Calculations on the band of the antisymmetric C-H stretch of CH3 bonded to Si (6 modes per cell) at the reacting site after the step Si-H* + SiMe3Cl → Si-SiMe3* + HCl on Si(100)-(2×1) with the dangling bond of each dimer atom saturated by H (1.2 nm² cell) with rev-vdW-DF2 (remark: not checked against measurements; the product may have lower forms) yield an infrared intensity (per cell, field normal to the surface) of 15 km/mol.

Calculations on the band of the antisymmetric deformation of CH3 bonded to O (4 modes per cell) at the reacting site after the step O-H* + SiPh(OMe)3 → O-SiPh(OMe)2* + MeOH on amorphous SiO2 with 4.1 OH/nm² (1.5 nm² cell) with PBEsol (remark: not checked against measurements; one small patch, and a learned potential made the glass; the product may have lower forms) yield an infrared intensity (per cell, field normal to the surface) of 7.2 km/mol.